DFT results

The reaction Mo(NMe2)4 → Mo(NMe2)3* + NMe2* (Mo(NMe2)4 = tetrakis(dimethylamido)molybdenum) on amorphous HfO2 with 6.7 OH/nm² (1.19 nm² supercell) was studied in r2SCAN+rVV10 (remark: this method missed its lab check on barriers; a lower path may exist; a spin crossing wasn't calculated; a structure isn't fully relaxed; crowded by its periodic images; one patch of a glass that a learned potential made; other bonds change too; the path was followed in a higher electronic state), where its activation barrier from the adsorbed state equals 1.42 eV and its ETS − E(separated reactants) equals -0.09 eV.
Within optB88-vdW//r2SCAN+rVV10, the reaction Si-H* + Hf(NEtMe)4 → Si-Hf(NEtMe)3* + HNEtMe (Hf(NEtMe)4 = tetrakis(ethylmethylamido)hafnium) on H-terminated Si0.5Ge0.5(100)-(2×1) (one H per dimer atom) (1.22 nm² supercell) (remark: r2SCAN+rVV10 missed its lab check on barriers; crowded by its periodic images; one random arrangement of the alloy) is found to have an activation barrier from the adsorbed state of 0.60 eV.
Within rev-vdW-DF2//r2SCAN+rVV10, the reaction C8H11O3Si* + H* → C8H12O3Si at a full inhibitor layer of trimethoxy(phenyl)silane (bound by SiPh(OMe)3 + H* → SiC8H11O2* + CH4O; 1.8 per nm²) on amorphous Al2O3 with 7.2 OH/nm² (1.11 nm² supercell) (remark: r2SCAN+rVV10 missed its lab check on layers' densities and losses; one patch of a glass that a learned potential made; the slab has a lower form) is found to have an Ea of 0.56 eV, an energy of reaction to the adsorbed products of 0.54 eV, a reaction energy to the separated products of 1.80 eV and an E_des of the gaseous product of 1.26 eV.
The reaction [C5H7O2]* + Ru(cymene)(chd) → [C5H7O2]Ru(cymene)* + chd (Ru(cymene)(chd) = (1,3-cyclohexadiene)(p-cymene)ruthenium) at a full inhibitor layer of acetylacetone (enol) (bound by Hacac → C5H7O2* + ½ H2; 3.4 per nm²), less one molecule per cell, on clean TiN(100) (1.78 nm² supercell) was studied in rev-vdW-DF2//r2SCAN+rVV10 (remark: not checked against measurements; a higher saddle may lie on the way; from a constrained structure, not a true saddle; its electronic state is in doubt), where its activation barrier from the adsorbed state equals 2.98 eV.
The reaction WCl4* + H2 → WHCl3* + HCl on methylated amorphous SiO2 (a model of SiOCH), with 2.8 Si-CH3 and 1.4 OH per nm², carrying the product of O-H* + WCl5 → O-WCl4* + HCl (1.45 nm² cell) was studied in optB88-vdW//r2SCAN+rVV10 (remark: not checked against measurements; one patch of a glass that a learned potential made; the reference surface relaxed to a lower form; the slab may have a lower form), where its activation barrier from the adsorbed state equals 1.05 eV, its ETS − E(separated reactants) equals 1.02 eV, its final-state energy with products adsorbed, relative to reactants at infinite separation equals 0.70 eV, its ΔEr for non-interacting reactants going to non-interacting products equals 1.09 eV and its E_des of the gaseous product equals 0.40 eV.
Within HSE06-D3(BJ)//r2SCAN+rVV10, the reaction Si-H* + HfCp(NMe2)3 → Si-Hf(NMe2)3* + CpH (HfCp(NMe2)3 = (cyclopentadienyl)tris(dimethylamido)hafnium) on Si(110), with one H on each top Si atom (1.25 nm² cell) (remark: r2SCAN+rVV10 missed its lab check on barriers) is found to have an activation barrier from the adsorbed state of 2.23 eV and an ETS − E(separated reactants) of 1.50 eV.
Within HSE06-D3(BJ)//r2SCAN+rVV10, the reaction N-H* + Ru(dmbd)(CO)3 → N-Ru(CO)3(dmbd·H)* (Ru(dmbd)(CO)3 = tricarbonyl(2,3-dimethylbutadiene)ruthenium) on a-Si3N4 (F: 4.3 nm⁻², NH: 4.3 nm⁻²) (1.16 nm² supercell) (remark: r2SCAN+rVV10 missed its lab check on barriers; its edge-sharing tetrahedra may be unusually reactive; one patch of a glass that a learned potential made; the slab has a lower form) is found to have an activation barrier from the adsorbed state of 2.14 eV and an ETS − E(separated reactants) of 1.23 eV.
The reaction Ru(EtCp)(dmpd) → C14H19Ru* + H* (by C-H scission; Ru(EtCp)(dmpd) = (2,4-dimethylpentadienyl)(ethylcyclopentadienyl)ruthenium) on bare Pt(111) slab (1.07 nm² supercell) was studied in optB88-vdW//r2SCAN+rVV10 (remark: r2SCAN+rVV10 missed its lab check on barriers; a higher saddle may lie on the way; crowded by its periodic images; its electronic state is in doubt; the adsorbed molecule has a nearly broken bond), where its activation barrier from the adsorbed state equals 0.90 eV.
Within r2SCAN+rVV10, the reaction Mo(PhEt)* + H2 → MoH(PhEt·H)* on amorphous WO3 with 4.1 OH per nm² (a model of tungsten's native oxide), carrying the product of Mo(PhEt)2 → Mo(PhEt)* + PhEt (1.46 nm² supercell) (remark: not checked against measurements; a higher saddle may lie on the way; a lower path may exist; one patch of a glass that a learned potential made; the precursor's own reaction is doubtful) is found to have an activation barrier from the adsorbed state of 0.70 eV and an ETS − E(separated reactants) of 0.59 eV.
Within optB88-vdW//r2SCAN+rVV10, the reaction CH3S* + H2 → MeSH + H* at a full inhibitor layer of methanethiol (bound by MeSH → CH3S* + ½ H2; 8.1 per nm²) on bare W(110) slab (1.48 nm² supercell) (remark: r2SCAN+rVV10 missed its lab check on layers' densities and losses; a higher saddle may lie on the way) is found to have an activation barrier from the adsorbed state of 1.43 eV and an ETS − E(separated reactants) of 1.35 eV.
Within r2SCAN+rVV10, the reaction [C6H6N]* + MoCl5 → Cl* + [C6H6N]MoCl4 at a full inhibitor layer of aniline (bound by aniline + OH* → C6H6N* + H2O; 4.9 per nm²), less one molecule per cell, on ZnO(0001) (wurtzite, hydroxylated, bridging OH 5.6/nm²) (1.44 nm² supercell) (remark: not checked against measurements; from a constrained structure, not a true saddle; the adsorbed precursor is ionized, so this holds only at about one per cell; the polar slab has an unscreened field; the reference layer relaxed to a lower form) is found to have an activation barrier from the adsorbed state of 1.17 eV.
The reaction MoO2Br* + H2 → MoHO2* + HBr on amorphous Ta2O5 surface of 4.7 OH/nm² carrying the O-MoO2Br* product of the MoO2Br2 step O-H* + MoO2Br2 → O-MoO2Br* + HBr (1.27 nm² supercell) was studied in rev-vdW-DF2//r2SCAN+rVV10 (remark: not checked against measurements; one patch of a glass that a learned potential made; the adsorbed and transition states count from slightly different forms of the surface; the precursor's own reaction is doubtful; the slab has a lower form), where its activation barrier from the adsorbed state equals 1.54 eV.
The reaction Si-H* + Hf(MeCp)2Me(OMe) → Si-Me* + HfH(MeCp)2(OMe) (Hf(MeCp)2Me(OMe) = methoxo(methyl)bis(methylcyclopentadienyl)hafnium) on hydrogen-terminated 4H-SiC(0001) surface with one H bonded to each topmost Si (0.98 nm² supercell) was studied in ωB97M-V//r2SCAN+rVV10 (remark: r2SCAN+rVV10 missed its lab check on barriers; a lower path may exist; on the hexagonally stacked one of this polytype's two terraces), where its activation barrier from the adsorbed state equals 2.51 eV and its ETS − E(separated reactants) equals 1.73 eV.
Within r2SCAN+rVV10, the reaction Ru(tmm)(CO)3 → Ru(tmm)(CO)2* + CO (Ru(tmm)(CO)3 = tricarbonyl(trimethylenemethane)ruthenium) on Ge(100)-2×1:H, with a single H on every dimer atom (1.28 nm² supercell) (remark: this method missed its lab check on barriers) is found to have an activation barrier from the adsorbed state of 1.65 eV and an ETS − E(separated reactants) of 1.22 eV.
The reaction Hf(NMe2)4 → HfC8H24N4(H)* (in which its N bonds to the surface's H, with what it took from the surface in brackets; Hf(NMe2)4 = tetrakis(dimethylamido)hafnium) on H-covered Ru(0001) (1 ML, fcc sites) (1.01 nm² supercell) was studied in rev-vdW-DF2//r2SCAN+rVV10 (remark: r2SCAN+rVV10 missed its lab check on barriers), where its activation barrier from the adsorbed state equals 0.56 eV and its ETS − E(separated reactants) equals -0.35 eV.
Within RPBE//r2SCAN+rVV10, the reaction Ru(tmm)(CO)3 → Ru(CO)3* + tmm* (Ru(tmm)(CO)3 = tricarbonyl(trimethylenemethane)ruthenium) on bare Cu(110) slab (1.08 nm² supercell) (remark: r2SCAN+rVV10 missed its lab check on barriers; a higher saddle may lie on the way; crowded by its periodic images; the adsorbed molecule has a nearly broken bond) is found to have an activation barrier from the adsorbed state of 0.31 eV.